DFT results

GGA-PBEsol gives the band of the O-H stretch of hydrogen-bonded OH bonded to Si (the 2nd highest in wavenumber of 3 such; one mode per cell) at the reacting site before the step O-H* + HfCl4 → O-HfCl3* + HCl on amorphous SiO2 with 4.1 OH per nm² (1.5 nm² cell) (remark: one small patch, and a learned potential made the glass) a bond length averaged over the stretching bonds of 0.994 Å.
CCSD(T)//PBE0-D3(BJ) gives the gas-phase reaction ZnH(OMe) → ZnH + OMe (remark: not checked against measurements) a bond dissociation enthalpy (BDE) at 298 K of 380.2 kJ/mol.
B2GP-PLYP-D3(BJ)//ωB97X-D3(BJ) gives F atom loss from gaseous NbOF3 to form NbOF2 (remark: not checked against measurements) a BDE at 0 K of 6.22 eV.
LAK on r²SCAN geometries gives an O atom (bonded to 2 In and 1 Ga; to 3 In and 1 Ga without the defect; 3.28 Å from the defect) at interstitial H (charge -1; as a hydroxyl; nearest metals In at 2.7 Å, In at 2.7 Å, In at 2.9 Å, In at 3.0 Å and Ga at 3.0 Å) in amorphous oxide with a metal composition of In:Ga:Zn = 3:1:1 (remark: such values missed their lab check; a learned potential made the glass; metals trap two of the electrons, and in HSE06 such forms are almost never as stable as charge +1) a ¹⁷O NMR quadrupolar coupling parameter C_Q of 5.48 MHz.
GGA-PBEsol gives C14 SrMg2 [P63/mmc, no. 194] (DFT-r2SCAN optimised crystal structure) a ρ₀λ product along a (constant mean free path approximation) of 18.4 ×10⁻¹⁶ Ω m², a resistivity–mean free path product for transport along c, constant-λ approximation of 22.8 ×10⁻¹⁶ Ω m² and a ρ·λ (constant-MFP model, with ρ taken as 3/Tr σ) of 19.7 ×10⁻¹⁶ Ω m².
HSE06 on r²SCAN+rVV10 geometries predicts that a (111) superlattice of perovskite SrTiO3 and LaScO3 (3 and 1 cation planes in turn, stress-free, space group P1) (remark: not checked against measurements; its symmetry isn't settled) has a computed bandgap energy of 4.1 eV.
r²SCAN with HSE06 band edges + a hydrogenic model with r²SCAN's band mass gives O on N's site in wurtzite GaN [P63mc] (remark: the host's gap may be too narrow; this method missed its lab check) a transition level ε(+1/0) measured from the VBM of 3.19 eV and a transition level ε(+1/0) measured down from the CBM of 0.03 eV. As measured, GaN (P63mc) has a defect level below the conduction band of 30 meV, or 0.03 eV (for O, donor) and a defect level below the conduction band of 33.21 meV (for O, donor).
r²SCAN gives W [Im-3m, no. 229] (stretched along [111] with all other stress components relaxed to a constant 8 GPa hydrostatic pressure, stress and strain in excess of their hydrostatic values) a bond length d of the most stretched W–W pair at a tensile strain of 12.5% of 3.061 Å, a bond length d of the most stretched W–W pair at a tensile strain of 15% of 3.129 Å, a bond length d of the most stretched W–W pair at a tensile strain of 17.5% of 3.197 Å, a bond length d of the most stretched W–W pair at a tensile strain of 20% of 3.266 Å, a bond length d of the most stretched W–W pair at a tensile strain of 22.5% of 3.334 Å and a bond length d of the most stretched W–W pair at a tensile strain of 25% of 3.402 Å.
PBE0-D3(BJ) gives the gas-phase reaction BEt3 + H2S → BEt2(SH) + C2H6 (remark: not checked against measurements) a ΔH_rxn at 298 K of -86.8 kJ/mol and a reaction entropy ΔSr (298 K, 1 bar) of 1 J/(mol K).
r²SCAN on r²SCAN+rVV10 geometries gives an O atom (bonded to H and O) of intact adsorbed H2O2 on clean (001) face of TiSi2 in the C54 structure (coverage 0.64 × 10¹⁴ cm⁻²) (remark: the thin slab distorts; the surface is metastable, as it has a lower form; at best metastable, as a reacted form is lower) an atoms-in-molecules (AIM) charge on O in the ground state of -0.61 e, an O Bader charge (core-hole state, incl. hole charge) of -0.59 e and an adsorbate Bader electron gain in the core-hole state (overstates charge transfer) of 1.02.
r²SCAN+rVV10 gives one NO molecule in amorphous organosilica (SiCOH) with a quarter of its siloxane linkages replaced by Si-CH2-Si (represented by Si32C16O48H32) (at the transition state in the bottleneck of one simulation cell, centered 1.82 Å from the nearest atom of the unperturbed glass, shortest contact O···H 2.21 Å) (remark: the glass is a bond-switching model; the search can miss sites where the gas takes an electron or reacts) a sum of the net Bader charges of the molecule's atoms of -0.02 e, a spin moment on the molecule normalized to the free-molecule value of 0.97, a molecular bond length d of 1.166 Å, a greatest distance moved by any atom of the glass of 0.67 Å and a deformation energy of the glass of 0.13 eV.
HSE06 on r²SCAN geometries predicts that an O atom (bonded to 2 In and 2 Zn; 3.33 Å from the defect) at interstitial H (charge +1; as a hydroxyl; nearest metals In at 2.3 Å, In at 2.5 Å, In at 2.6 Å, Ga at 2.6 Å and In at 3.2 Å) in amorphous oxide with a metal composition of In:Ga:Zn = 5:1:3 (remark: such values missed their lab check; a learned potential made the glass) has a ¹⁷O NMR quadrupolar coupling parameter C_Q of -2.78 MHz.
r²SCAN gives a Zn atom (bonded to 5 O; 3.97 Å from the defect) at interstitial H (charge +1; as a hydroxyl; nearest metals Ga at 2.5 Å, Zn at 2.5 Å, Zn at 2.6 Å, Zn at 2.7 Å and In at 2.8 Å) in amorphous oxide with a metal composition of In:Ga:Zn = 1:1:4 (remark: such values missed their lab check; a learned potential made the glass) a ⁶⁷Zn quadrupolar coupling constant C_Q of -7.8 MHz and a quadrupolar asymmetry parameter ηQ of 0.74.
HISS gives C on N's site in β-Si3N4 [P63/m] (on the N site with 3 Si neighbours at a mean 1.73 Å, net spin 0 μB at charge +1 and 1 μB at charge 0) a mass-weighted displacement ΔQ between charge states +1 and 0 of 3.46 amu^½ Å and a ΔR_max between charge states +1 and 0 of 0.63 Å.
r²SCAN+rVV10 gives a capacitor stack at 0 V (film: wurtzite Al0.67Sc0.33N (0001), both electrodes: B-terminated TiB2 (0001)) (8 cation planes thick, ordered alloy with zigzag chains of the rarer cation, AlB2-type TiB2 strained to fit the film, abrupt single-domain model, planes counted from the interface that the polarization points away from) (remark: not checked against measurements; the electrode is strained by up to 6.8%; an electrode reconstructed) an electronic density of states D(EF) in cation layer 1 of 0.016 per eV per cation, an electronic density of states D(EF) in cation layer 2 of 0.0014 per eV per cation, an electronic density of states D(EF) in cation layer 3 of 0.00019 per eV per cation, an electronic density of states D(EF) in cation layer 4 of 4.2e-05 per eV per cation, an electronic density of states D(EF) in cation layer 5 of 0.00033 per eV per cation and an electronic density of states D(EF) in cation layer 6 of 0.00090 per eV per cation.
HSE06 gives Co on Ga's site in zinc-blende GaAs [F-43m] (charge -1, 3 unpaired electrons) (remark: its small supercell probably lowers the symmetry) a d_Co–As (4 nearest As) of 2.42 Å and a radial force constant kr between Co and each of its 4 nearest As neighbours of 5.6 eV/Å².
PBEsol on r²SCAN+rVV10 geometries gives a substrate-free HfO2 film with a thickness of 6 cation layers, cut parallel to the (011) plane of the polar Pca21 crystal (c as the polar axis, unpassivated) (remark: not checked against measurements; it may have no barrier to the lower form; only metastable) a vacuum level offset ΔE_vac (positive polar face minus negative polar face) of -1.19 eV.
r²SCAN ΔSCF on HSE06 geometries gives a Si atom (bonded to 4 O at 1.60 to 1.65 Å; 1.2 Å into the amorphous SiO2 from the interface) in a stack of amorphous Y2O3 on amorphous SiO2 (remark: atoms' shifts narrowly missed their lab check; one small model of the interface; the frozen core made Si's shifts 12% too large in test molecules) a ΔEB(Si 2p) referenced to the average line position inside the a-SiO2 layer of -0.58 eV.
TASK gives a Ga vacancy near the interface of pseudomorphic Al0.5Ga0.5N on GaN(0001) (6.0 Å into the Al0.5Ga0.5N from interface 2, the N face, (000-1), of GaN against Al0.5Ga0.5N, at a site bonded to 4 N) (remark: one site in one model; one charge is only metastable; the defect moves or rebonds away from this site; the same calculation in HSE06 missed its lab check) a trap energy ET − EV for the +3/0 transition, with respect to the GaN valence band of -0.28 eV.
HSE06 gives an O vacancy near the interface of nitrided SiO2 on the polar faces of 4H-SiC (5.5 Å into the amorphous SiO2 from interface 1, the Si face, (0001), of 4H-SiC against nitrided SiO2, at a site bonded to 2 Si, Fermi level at the VBM of 4H-SiC, against O2 molecules) (remark: one site in one model; not checked against measurements) a ΔEf, charge state 0 of 5.77 eV.
r²SCAN on r²SCAN+rVV10 geometries gives an F atom (bonded to C; F-C 1.35 Å; one of 2 alike) of intact adsorbed hexafluorobutadiene on adsorbate-free Cu(111) (coverage 1.14 × 10¹⁴ cm⁻²) an atoms-in-molecules (AIM) charge on F in the ground state of -0.67 e, a F Bader charge (core-hole state, incl. hole charge) of 0.01 e and an adsorbate Bader electron gain in the core-hole state (overstates charge transfer) of 0.60.
LAK on r²SCAN geometries predicts that an In atom (neighbours O at 1.99, 2.06, 2.10 and 2.24 Å; nearest metal Ga at 3.15 Å; 2.25 Å from the defect) at an O vacancy (charge +1; the missing O was bonded to 1 In, 1 Ga and 1 Zn; nearest metals Ga at 1.8 Å, In at 2.3 Å, Zn at 2.6 Å, Ga at 3.4 Å and Zn at 3.5 Å) in amorphous In-Ga-Zn oxide (In:Ga:Zn = 2:1:1) (remark: not checked against measurements; a learned potential made the glass; it may ionize in a larger cell; the isotropic part lacks core polarization; this form is never the stable one in HSE06) has a ¹¹⁵In isotropic hyperfine coupling constant of 405 MHz, an A_min(¹¹⁵In) (hyperfine principal value of smallest magnitude) of 377 MHz, a ¹¹⁵In hyperfine interaction along the principal axis of second-strongest coupling of 382 MHz and a ¹¹⁵In A-tensor principal value (largest by absolute value) of 457 MHz.
scalar-relativistic ωB97M-V predicts that a single gas-phase pair of neutral Ne and Br atoms (lowest-energy electronic solution found, head-on encounter, energy as ECM) (remark: not checked against measurements) has an internuclear separation at closest approach for E = 1000 eV of 0.4456 Å and an internuclear separation at closest approach for E = 3000 eV of 0.2922 Å.
r²SCAN+rVV10 predicts that the reaction [C4H9S]* + HfCpCl3 → Cl* + [C4H9S]Hf(C5H5)Cl2 (HfCpCl3 = trichloro(cyclopentadienyl)hafnium) at a full inhibitor layer of butanethiol (bound by BuSH → C4H9S* + ½ H2; 5.7 per nm²), less one molecule per cell, on clean ruthenium (0001) surface (1.57 nm² supercell) (remark: not checked against measurements; from a constrained structure, not a true saddle) has an ETS relative to the separated reactants of 0.92 eV and a transition-state energy relative to the adsorbed state of 1.51 eV.